Simulation summary

formula, space group, case, functional, result, experiment
orthorhombic Al1 Ca1 Cs1 Te3, Cmcm, -, r2SCAN+rVV10, volume 37 Å³ per atom, -
hexagonal Ba1 Pt1 Sb1, P-6m2, -, DFT (r2SCAN), phonon-limited resistivity at 300 K 43 μΩ cm, -
rhombohedral ordered Na0.5Li0.5CaCl3, R3, -, DFT (r2SCAN), calculated band gap 6.5 eV, -
orthorhombic chromic anhydride (CrO3), Cmcm, -, r2SCAN+rVV10, density 2.93 g/cm³; energy above competing phases 69 meV/atom; cohesive energy 4.71 eV/atom, "CrO3 (Ama2): density = 2.8 g/cm³; CrO3 (rhombic, Ama2): cohesive energy = 4.4911 eV per atom (0 K)"
Ca2RuBr6, P-31m, -, DFT (r2SCAN), volume 28 Å³ per atom, -
orthorhombic Ga1 Na1 Te2, Fdd2, -, DD-r2SCANH with spin-orbit coupling, excess of the least direct gap over the band gap by DD-r2SCANH 0.07 eV, -
monoclinic C1 Hg1 N1 S1, C2/m, -, hybrid DFT (HSE06), calculated least direct gap 3.49 eV, -
Ca2MgTe2I2, R-3m, -, HSE06+D3, formation energy -1.6 eV per atom, -
tetragonal Mg1 Pd1, P4/mmm, -, DFT (r2SCAN), magnetic moment 0.0 μB per atom, -
tetragonal Cs2 I4 Te1, P4/mmm, -, r2SCAN+rVV10, "lowest optical vibration at Γ 36 cm⁻¹; highest vibration at Γ, with the longitudinal shift 153 cm⁻¹", -
Li2Sr3SnSb4, I-42d, -, DFT (r2SCAN), calculated band gap 0.0 eV, -
monoclinic Mo1 Na1 Nb1 O6, P21, -, DD-r2SCANH with spin-orbit coupling, excess of the least direct gap over the band gap by DD-r2SCANH 0.00 eV, -
Li3ReO5, P-1, -, DFT (r2SCAN), "hole mass in the heaviest direction 40.7 mₑ; holes' distance to the next band at their edge 0.35 eV; electrons' least distance to the next band, among the states near their edge 0.13 eV; holes' least distance to the next band, among the states near their edge 0.14 eV; distance from the electrons' edge to the other spin's 0.00 eV; distance from the holes' edge to the other spin's 0.00 eV", -
cubic Cu1 S1 Se1, P213, "wavelength: 633, thickness: 200", "PBEsol, from the optical spectrum", plasma energy of the free electrons 3.87 eV, -
monoclinic Br5 I2 La1 Ra2, P21/m, -, DFT (r2SCAN), electronic permittivity 3.97, -
NiSb3, Im-3, -, DFT (r2SCAN), formation energy -0.1 eV per atom, -
K3Au3Sb2, R-3m, -, r2SCAN+rVV10, density 6.71 g/cm³; energy above competing phases -31 meV/atom; cohesive energy 2.98 eV/atom, -
tetragonal Ir1 Pb3 Sr1, I4mm, -, isotropic Eliashberg theory in PBEsol, superconducting temperature by isotropic Eliashberg theory 0.2 K, -
orthorhombic Ca1 Sn1, Cmcm, -, DFT (r2SCAN), least plasma energy over polarisations 2.29 eV; share of sunlight that a flat surface absorbs 59 %; plasmonic quality −ε1/ε2 at 633 nm 0.00; reflectance at 633 nm 45 %; transmittance of daylight through a film 10 nm thick 23 %; contrast of the reflectance between polarisations at 633 nm 12 points, -
trigonal Ga3 Li1 Y2, P3m1, -, DFT (r2SCAN), formation energy -0.6 eV per atom, -
K2Ga2Sb2O7, P-3m1, -, r2SCAN+rVV10, formation energy -1.9 eV per atom, -
Ca2YbI6, P-31m, temperature: 300, "Boltzmann equation in PET-OMat, on a structure that the potential relaxed and DFT didn't", share of the lattice thermal conductivity that is tunnelling between modes at 300 K by the Boltzmann equation in a learned potential 11 %; share of the heat-carrying phonons' scattering that is by four-phonon collisions at 300 K by the Boltzmann equation in a learned potential 21 %; free path beyond which half of the heat is carried at 300 K by the Boltzmann equation in a learned potential 11.6 nm, -
rhombohedral potassium bromate (KBrO3), R3m, -, "r2SCAN, of the electrons alone, at long wavelengths", refractive index 1.660; birefringence 0.133, "refractive index = 1.599 (trigonal, at 589 nm, along c)"
tetragonal Br2 F2 Ti1, I4/mmm, -, hybrid DFT (HSE06), calculated least direct gap 1.82 eV, -